Computed values

Crystal	Symmetry	Theory	Volume per atom [Å³ per atom]
monoclinic NiV₂S₄	C2/m	DFT (PBEsol)	14.0